Simulation summary

Within r2SCAN, a (001)-oriented surface of Be8Ge8BiP15 in P1, No. 1 is found to have a surface energy of 0.86 J/m2.

Within r2SCAN, a (110)-oriented surface of Ag16PbMg8Ge7Se32 in P-4, No. 81 (remark: may be polar) is found to have a surface energy of 0.42 J/m2.

Within r²SCAN+D4, the (01-13) surface of Sb8Te in P-3m1 is found to have a surface energy of 0.38 J/m2.

Within r2SCAN, the (001) surface of Ta5Ag in C2/m is found to have a surface energy of 0.88 J/m2.

Within r2SCAN, the (130) surface of InAl4N5 in I-4 is found to have a surface energy of 2.81 J/m2.

Within r²SCAN+rVV10, a (101)-oriented surface of defect chalcopyrite HgGa2S4 in I-4, No. 82 is found to have a surface energy of 0.59 J/m2.

A (021)-oriented surface of LiMg2AlO4 in Cmmm, No. 65 was studied in r2SCAN, where its surface energy equals 1.04 J/m2.

Within r2SCAN, the (11-20) surface of Be2TiO4 in R-3 is found to have a surface energy of 1.23 J/m2.

A (312)-oriented surface of La2Si in I4/mcm, No. 140 was studied in r2SCAN, where its surface energy equals 0.79 J/m2.

A (0001)-oriented surface of Zn3Ge5Re4O6N10 in R3m, No. 160 was studied in r2SCAN (remark: may be polar), where its surface energy equals 1.26 J/m2.

A (10-10)-oriented surface of Hf2TaW3 in P63/mmc, No. 194 was studied in r2SCAN, where its surface energy equals 2.87 J/m2.

A (201)-oriented surface of L10 MnGa was studied in r2SCAN, where its surface energy equals 1.37 J/m2.

Within r²SCAN+rVV10, a (121)-oriented surface of WCd7As16 in I222, No. 23 (remark: may be polar) is found to have a surface energy of 0.59 J/m2.

A (001)-oriented surface of HfZrC2 in I41/amd, No. 141 was studied in r2SCAN, where its surface energy equals 1.78 J/m2.

A (01-13)-oriented surface of Zr4CuAl7 in P-3m1, No. 164 was studied in r2SCAN, where its surface energy equals 1.87 J/m2.

Within r²SCAN+rVV10, a (0001)-oriented surface of Pd2CuAg in R-3m, No. 166 is found to have a surface energy of 1.55 J/m2.

Within r2SCAN, a (11-20)-oriented surface of Tl3BiSe3 in R3m, No. 160 is found to have a surface energy of 0.22 J/m2.

The (116) surface of Hg2SnS4 in I-4 was studied in r²SCAN+rVV10, where its surface energy equals 0.49 J/m2.

Within r2SCAN, a (103)-oriented surface of LiHgCd3InTe2Se4 in P-421m, No. 113 is found to have a surface energy of 0.31 J/m2.

Within r²SCAN+rVV10, a (101)-oriented surface of Hg2SnSe4 in I-4, No. 82 (remark: may be polar) is found to have a surface energy of 0.48 J/m2.

The (110) surface of Pd4InAl in Pmn21 was studied in r²SCAN+rVV10, where its surface energy equals 1.78 J/m2.

A (01-15)-oriented surface of Mg2Ni3Pt in R-3m, No. 166 was studied in r2SCAN, where its surface energy equals 1.80 J/m2.

Within r2SCAN, a (110)-oriented surface of Sm2O2(CO3) in Cmcm, No. 63 is found to have a surface energy of 0.91 J/m2.

Within r2SCAN, a (0001)-oriented surface of V4Au2C3 in P-6m2, No. 187 is found to have a surface energy of 0.88 J/m2.